PBE+D3(BJ) predicts that trigonal VSnS4 (P-3m1) (ε_[1-100] = +0.5%, uniaxial) has an average transverse strain of -0.155 %.
DFT (PBEsol) predicts that ScAlO3 (R32) (+1% uniaxial strain along [0001]) has an average transverse strain of -0.236 %.
DFT (PBEsol) predicts that h-WO3 (P6/mmm) (ε_[0001] = +0.8%, uniaxial) has an average transverse strain of -0.052 %.
DFT (PBEsol) gives w-BN (ε_[11-20] = +1.5%, uniaxial) an average transverse strain of -0.146 %.
DFT (PBE) gives tetragonal Pb4SnSe5 (I4/mmm) (ε_[001] = -1.6%, uniaxial) an average transverse strain of 0.150 %.